Compound, Case, Functional, Remark, Result
bare W(110), "reaction SiPh(OMe)3 → SiPh(OMe)2* + OMe* (SiPh(OMe)3 = trimethoxy(phenyl)silane), 1.13 nm² cell, gas at 10 Pa", transition-state theory on rev-vdW-DF2//r2SCAN+rVV10, "this method missed its lab check on sticking probabilities; crowded by its periodic images; the product can fall back, so it assumes a further step that takes 1 s", "log₁₀ of the net reaction rate per surface site (s⁻¹) at 150 °C, side reactions ignored 3.0; log₁₀ of the net reaction rate per surface site (s⁻¹) at 250 °C, side reactions ignored 2.3; log₁₀ of the net reaction rate per surface site (s⁻¹) at 350 °C, side reactions ignored 1.9; log₁₀ of the net reaction rate per surface site (s⁻¹) at 450 °C, side reactions ignored 1.5"
"methylated amorphous SiO2 (a model of SiOCH), with 2.8 Si-CH3 and 1.4 OH per nm²", "reaction O-H* + CoCp2 → O-Co(C5H5)* + CpH (CoCp2 = bis(cyclopentadienyl)cobalt) at a full inhibitor layer of (dimethylamino)trimethylsilane (bound by SiMe3(NMe2) + H* → SiC3H9* + C2H7N; 0.7 per nm²), 1.45 nm² cell, gas at 10 Pa", transition-state theory on optB88-vdW//r2SCAN+rVV10, not checked against measurements; one patch of a glass that a learned potential made; the slab may have a lower form; with estimated vibrations, "log₁₀ of the net reaction rate per surface site (s⁻¹) at 150 °C, side reactions ignored -10.3; log₁₀ of the net reaction rate per surface site (s⁻¹) at 250 °C, side reactions ignored -8.3; log₁₀ of the net reaction rate per surface site (s⁻¹) at 350 °C, side reactions ignored -6.9"
bare Cu(111), "reaction Hf(NEtMe)4 → C12H31HfN4* + H* (by C-H scission; Hf(NEtMe)4 = tetrakis(ethylmethylamido)hafnium), 1.48 nm² cell, gas at 10 Pa", transition-state theory on r2SCAN+rVV10, this method missed its lab check on sticking probabilities; assumes that the H is carried off; with estimated vibrations, "log₁₀ of the net reaction rate per surface site (s⁻¹) at 150 °C, side reactions ignored 4.1; log₁₀ of the net reaction rate per surface site (s⁻¹) at 250 °C, side reactions ignored 4.1; log₁₀ of the net reaction rate per surface site (s⁻¹) at 350 °C, side reactions ignored 4.0; log₁₀ of the net reaction rate per surface site (s⁻¹) at 450 °C, side reactions ignored 4.0"
clean (100)-oriented TiN surface, "reaction [C5H7O2]* + Ru(C6H6)(chd) → [C5H7O2]Ru(C6H6)* + chd (Ru(C6H6)(chd) = (benzene)(1,3-cyclohexadiene)ruthenium) at a full inhibitor layer of acetylacetone (enol) (bound by Hacac → C5H7O2* + ½ H2; 3.4 per nm²), supercell area 1.78 nm², p_gas = 10 Pa", transition-state theory on rev-vdW-DF2//r2SCAN+rVV10, "not checked against measurements; from a constrained structure, not a true saddle; its electronic state is in doubt; the final products' energy is unknown; with estimated vibrations", "log₁₀ of the net reaction rate per surface site (s⁻¹) at 150 °C, side reactions ignored -60.9; log₁₀ of the net reaction rate per surface site (s⁻¹) at 250 °C, side reactions ignored -49.5; log₁₀ of the net reaction rate per surface site (s⁻¹) at 350 °C, side reactions ignored -41.7"
amorphous Si3N4 with 4.3 NH2 and 4.3 NH per nm², "reaction C3H7Cl2Si* + H* → C3H8 + Cl2Si* at a full inhibitor layer of trichloro(propyl)silane (bound by Si(nPr)Cl3 + H* → SiC3H7Cl2* + HCl; 2.6 per nm²), 1.16 nm² cell", transition-state theory on HSE06-D3(BJ)//r2SCAN+rVV10, r2SCAN+rVV10 missed its lab check on layers' densities and losses; its edge-sharing tetrahedra may be unusually reactive; one patch of a glass that a learned potential made; the loss may only thin the layer; the slab has a lower form; with estimated vibrations, "log₁₀ of the net reaction rate per surface site (s⁻¹) at 150 °C, side reactions ignored -25.5; log₁₀ of the net reaction rate per surface site (s⁻¹) at 250 °C, side reactions ignored -18.0; log₁₀ of the net reaction rate per surface site (s⁻¹) at 350 °C, side reactions ignored -13.0; log₁₀ of the net reaction rate per surface site (s⁻¹) at 450 °C, side reactions ignored -9.3"
"model native oxide of Cu: Cu2O(100), bridging OH coverage 5.6 per nm²", "reaction [C4H9O3P]H* + Ru(EtCp)2 → [C4H9O3P]Ru(EtCp)* + EtCpH (Ru(EtCp)2 = bis(ethylcyclopentadienyl)ruthenium) at a full inhibitor layer of butylphosphonic acid (bound by BuPO3H2 + OH* → PC4H10O3* + H2O; 5.6 per nm²), less one molecule per cell,, supercell area 1.43 nm², p_gas = 10 Pa", transition-state theory on HSE06-D3(BJ)//r2SCAN+rVV10, "not checked against measurements; from a constrained structure, not a true saddle; the final products' energy is unknown; the reference layer relaxed to a lower form; with estimated vibrations", "log₁₀ of the net reaction rate per surface site (s⁻¹) at 150 °C, side reactions ignored -56.2; log₁₀ of the net reaction rate per surface site (s⁻¹) at 250 °C, side reactions ignored -45.5; log₁₀ of the net reaction rate per surface site (s⁻¹) at 350 °C, side reactions ignored -38.2"
"Cl-terminated Si(100)-(2×1), one Cl per surface dimer atom", "reaction Cl* + aniline → NHPh* + HCl, supercell area 1.18 nm², p_gas = 10 Pa", transition-state theory on HSE06-D3(BJ)//r2SCAN+rVV10, r2SCAN+rVV10 missed its lab check on sticking probabilities; the saddle may be that of another motion, "log₁₀ of the net reaction rate per surface site (s⁻¹) at 150 °C, side reactions ignored -6.2; log₁₀ of the net reaction rate per surface site (s⁻¹) at 250 °C, side reactions ignored -5.2; log₁₀ of the net reaction rate per surface site (s⁻¹) at 350 °C, side reactions ignored -4.6; log₁₀ of the net reaction rate per surface site (s⁻¹) at 450 °C, side reactions ignored -4.0"
amorphous HfO2 with 6.7 OH per nm², "reaction C2F3O2* + H* → CF3COOH at a full inhibitor layer of CF3COOH (bound by CF3COOH + OH* → C2O2F3* + H2O; 4.2 per nm²), 1.19 nm² cell", transition-state theory on rev-vdW-DF2//r2SCAN+rVV10, r2SCAN+rVV10 missed its lab check on layers' densities and losses; an upper limit; one patch of a glass that a learned potential made; the loss may only thin the layer, "log₁₀ of the net reaction rate per surface site (s⁻¹) at 150 °C, side reactions ignored -4.8; log₁₀ of the net reaction rate per surface site (s⁻¹) at 250 °C, side reactions ignored -1.5; log₁₀ of the net reaction rate per surface site (s⁻¹) at 350 °C, side reactions ignored 0.8; log₁₀ of the net reaction rate per surface site (s⁻¹) at 450 °C, side reactions ignored 2.4"
clean Ru(0001) surface, "reaction Ru(tmm)(CO)3 → C7H5O3Ru* + H* (by C-H scission; Ru(tmm)(CO)3 = tricarbonyl(trimethylenemethane)ruthenium) at a full inhibitor layer of methanethiol (bound by MeSH → CH3S* + ½ H2; 6.3 per nm²), less one molecule per cell,, supercell area 1.57 nm², p_gas = 10 Pa", transition-state theory on optB88-vdW//r2SCAN+rVV10, "not checked against measurements; an unconfirmed saddle; assumes that the H is carried off; other bonds change too; the inhibitors move aside, over an unknown barrier; with estimated vibrations", "log₁₀ of the net reaction rate per surface site (s⁻¹) at 150 °C, side reactions ignored -5.3; log₁₀ of the net reaction rate per surface site (s⁻¹) at 250 °C, side reactions ignored -4.5; log₁₀ of the net reaction rate per surface site (s⁻¹) at 350 °C, side reactions ignored -4.0"
amorphous Al2O3 with 7.2 OH/nm², "reaction [CHO2]* + MoCl5 → Cl* + [CHO2]MoCl4* at a full inhibitor layer of HCOOH (bound by HCOOH + OH* → CHO2* + H2O; 4.5 per nm²), less one molecule per cell,, supercell area 1.11 nm², p_gas = 10 Pa", transition-state theory on r2SCAN+rVV10, "not checked against measurements; one patch of a glass that a learned potential made; other bonds change too; the product can fall back, so it assumes a further step that takes 1 s; the slab has a lower form; with estimated vibrations", "log₁₀ of the net reaction rate per surface site (s⁻¹) at 250 °C, side reactions ignored -13.1; log₁₀ of the net reaction rate per surface site (s⁻¹) at 400 °C, side reactions ignored -12.3; log₁₀ of the net reaction rate per surface site (s⁻¹) at 550 °C, side reactions ignored -12.5"
amorphous TiO2 with 4.1 OH/nm², "reaction O-H* + HfCl4 → O-HfCl3* + HCl at a full inhibitor layer of acetylacetone (enol) (bound by Hacac + OH* → C5H7O2* + H2O; 2.0 per nm²), supercell area 1.46 nm², p_gas = 10 Pa", transition-state theory on HSE06-D3(BJ)//r2SCAN+rVV10, not checked against measurements; one patch of a glass that a learned potential made; with estimated vibrations, "log₁₀ of the net reaction rate per surface site (s⁻¹) at 150 °C, side reactions ignored 4.0; log₁₀ of the net reaction rate per surface site (s⁻¹) at 250 °C, side reactions ignored 4.1; log₁₀ of the net reaction rate per surface site (s⁻¹) at 350 °C, side reactions ignored 4.1"
clean p(2×2)-reconstructed Ge(100) surface with asymmetric dimers, "reaction SiH4 → SiH3* + H*, supercell area 1.28 nm², p_gas = 10 Pa", transition-state theory on r2SCAN+rVV10, "this method missed its lab check on sticking probabilities; a lower path may exist; the product can fall back, so it assumes a further step that takes 1 s", "log₁₀ of the net reaction rate per surface site (s⁻¹) at 150 °C, side reactions ignored -0.2; log₁₀ of the net reaction rate per surface site (s⁻¹) at 250 °C, side reactions ignored 0.2; log₁₀ of the net reaction rate per surface site (s⁻¹) at 350 °C, side reactions ignored 0.5; log₁₀ of the net reaction rate per surface site (s⁻¹) at 450 °C, side reactions ignored 0.1"
clean Pt(111) surface, "reaction HfCp2Me2 → C12H15Hf* + H* (by C-H scission; HfCp2Me2 = bis(cyclopentadienyl)dimethylhafnium), supercell area 1.07 nm², p_gas = 10 Pa", transition-state theory on rev-vdW-DF2//r2SCAN+rVV10, "this method missed its lab check on sticking probabilities; a lower, reacted state exists; its electronic state is in doubt; with estimated vibrations", "log₁₀ of the net reaction rate per surface site (s⁻¹) at 150 °C, side reactions ignored 4.1; log₁₀ of the net reaction rate per surface site (s⁻¹) at 250 °C, side reactions ignored 4.1; log₁₀ of the net reaction rate per surface site (s⁻¹) at 350 °C, side reactions ignored 4.1; log₁₀ of the net reaction rate per surface site (s⁻¹) at 450 °C, side reactions ignored 4.0"
amorphous MoO3 with 4.1 OH/nm² (model of the native oxide on Mo), "reaction MoF6 → MoF5* + F* (with one of the surface's OH pulled off it and onto the Mo, so that the unit has no bond to the surface), supercell area 1.46 nm², p_gas = 10 Pa", transition-state theory on ωB97M-V//r2SCAN+rVV10, "r2SCAN+rVV10 missed its lab check on sticking probabilities; a product has no bond to the surface, and might desorb; from a constrained structure, not a true saddle; one patch of a glass that a learned potential made; the product can fall back, so it assumes a further step that takes 1 s; with estimated vibrations", "log₁₀ of the net reaction rate per surface site (s⁻¹) at 150 °C, side reactions ignored -5.4; log₁₀ of the net reaction rate per surface site (s⁻¹) at 250 °C, side reactions ignored -6.8; log₁₀ of the net reaction rate per surface site (s⁻¹) at 350 °C, side reactions ignored -7.7; log₁₀ of the net reaction rate per surface site (s⁻¹) at 450 °C, side reactions ignored -8.3"
clean (110)-oriented NiAl surface, "reaction [C6H6N]* + Hf(NMe2)4 → NMe2* + [C6H6N]Hf(NMe2)3 (Hf(NMe2)4 = tetrakis(dimethylamido)hafnium) at a full inhibitor layer of aniline (bound by aniline → C6H6N* + ½ H2; 4.3 per nm²), supercell area 0.92 nm², p_gas = 10 Pa", transition-state theory on rev-vdW-DF2//r2SCAN+rVV10, "not checked against measurements; an inhibitor lifts off the surface, over an unknown barrier; from a constrained structure, not a true saddle; its electronic state is in doubt; the final products' energy is unknown; with estimated vibrations", "log₁₀ of the net reaction rate per surface site (s⁻¹) at 150 °C, side reactions ignored -55.2; log₁₀ of the net reaction rate per surface site (s⁻¹) at 250 °C, side reactions ignored -45.9; log₁₀ of the net reaction rate per surface site (s⁻¹) at 350 °C, side reactions ignored -39.6"
clean Co(0001) surface, "reaction [C5H7O2]* + MoCl5 → Cl* + [C5H7O2]MoCl4* at a full inhibitor layer of acetylacetone (enol) (bound by Hacac → C5H7O2* + ½ H2; 2.7 per nm²), supercell area 1.47 nm², p_gas = 10 Pa", transition-state theory on rev-vdW-DF2//r2SCAN+rVV10, "not checked against measurements; each molecule is taken to wait as the bound ion; from a constrained structure, not a true saddle; the adsorbed precursor is ionized, so this holds only at about one per cell; the product can fall back, so it assumes a further step that takes 1 s; the rate leaves out the wait in a deeper state, so may be far too fast; the top may be a constrained point on the way into the layer; with estimated vibrations", "log₁₀ of the net reaction rate per surface site (s⁻¹) at 250 °C, side reactions ignored -5.6; log₁₀ of the net reaction rate per surface site (s⁻¹) at 400 °C, side reactions ignored -6.1; log₁₀ of the net reaction rate per surface site (s⁻¹) at 550 °C, side reactions ignored -7.5"